Calculated properties

Ce2WMoN6 (space group P2_1/c); r²SCAN; real part of the relative permittivity at 633 nm: 9.0; imaginary permittivity ε″ at 633 nm: 13
Cs2Ag2MgBr6 (space group R-3m); r²SCAN+rVV10; EFG V_zz (Mg): -0.122 ×10²¹ V/m²; EFG asymmetry (Mg): 0.00; size of the Mg NMR quadrupolar coupling C_Q: 0.586 MHz; highest ν_NQR(Mg): 0.176 MHz; EFG V_zz (Br): 21.3 ×10²¹ V/m²; EFG asymmetry (Br): 0.29
Sc2ZrF11 (space group Ibam); r²SCAN; hull distance: 70 meV per atom; cohesive energy of the solid: 5.49 eV per atom; ρ: 3.44 g/cm³
KSrMn2Br8 (space group P-3); HSE; calculated bandgap E_g for a single spin orientation: 5.68 eV
KPbCoBr5 (space group C2/c); r²SCAN+U+rVV10; density-of-states mass of conduction electrons: 10 m_e; effective density of states in the conduction band at room temperature: 8e+20 cm⁻³; energy of the next same-spin conduction band above the lowest conduction band: 0.00 eV; valence-band hole effective mass: 2.0 m_e; density-of-states mass m_d* for holes: 3.0 m_e; effective DOS N_v (T = 300 K): 1.3e+20 cm⁻³
Li2Sc2HfS6 (space group C2/m); HSE; calculated band gap: 2.3 eV
ScHfIr6 (space group P4/mmm); r²SCAN; Sc 3d electron count per atom (filled states): 1.9; occupied Sc 3d band centre relative to E_F: -2.74 eV; Hf 5d electron count per atom (filled states): 3.1; occupied Hf 5d band centre relative to E_F: -3.33 eV; Ir 5d electron count per atom (filled states): 7.9; occupied Ir 5d band centre relative to E_F: -2.98 eV
MgIn5S8 (space group F-43m); r²SCAN; unscreened free-carrier plasma energy ħω_p: 2.81 eV; position of the lowest plasmon resonance: 1.16 eV; width of the transparency window above the plasmon: 1.90 eV; absorptance averaged over the solar spectrum in the opaque limit: 74 %; T_vis of a 10 nm film: 92 %; avg. Im ε_inter for λ from 800 to 2500 nm: 0.72
Rb3Bi2ScS6 (space group C2/m); r²SCAN shifted to the HSE06 gap with spin–orbit coupling; calculated energy difference ΔE (absorption onset minus band gap): 0.29 eV; direct-transition absorption onset at α = 10 × 10⁴ cm⁻¹: 2.44 eV; α_direct at λ = 589 nm: 0.14 per μm; ideal solar cell efficiency η (thickness L = 0.5 μm, direct absorption): 15.4 %
LiMn(SO4)F (space group P-1); r²SCAN+U; closest S–O contact distance: 1.47 Å; closest Li–F contact distance: 1.83 Å; closest Mn–F contact distance: 2.07 Å
La2Rh5Cu2In (space group P4/mbm); r²SCAN; interband ε_2 at 0.5 eV: 72; interband ε_2 at 0.75 eV: 56; interband ε_2 at 1 eV: 40; interband ε_2 at 1.25 eV: 33; interband ε_2 at 1.5 eV: 28; interband ε_2 at 2 eV: 18
Y4AlGe4 (space group C2/m); r²SCAN; N(E_F): 0.40 per eV per atom
La2CuAg (space group Pmc2_1); r²SCAN; ħω_p: 2.23 eV; RMS Fermi velocity: 3.18 ×10⁵ m/s; product of electrical resistivity ρ and carrier mean free path λ: 34.8 ×10⁻¹⁶ Ω m²; minimum plasma energy ħω_p: 1.91 eV; maximum Drude plasma frequency: 2.57 eV; resistivity–mean free path product along the best axis: 29.6 ×10⁻¹⁶ Ω m²
BaLaTe2 (space group P6_3/mmc); r²SCAN+rVV10; product of resistivity and electron mean free path along the least favourable axis: 30.7 ×10⁻¹⁶ Ω m²
Ca2MgSn (space group P4/mmm); r²SCAN; dip position in the reflection spectrum: 700 nm; R at the reflectance dip: 51 %
La4Ir2Pt (space group I-42d); r²SCAN (remark: metallic, and in good metals electrons carry most of the heat); B/G: 3.82; longitudinal speed of sound: 3.04 km s⁻¹; transverse acoustic velocity: 1.34 km s⁻¹; mean sound speed: 1.51 km s⁻¹; θ_D: 151 K; minimum lattice thermal conductivity: 0.36 W/m·K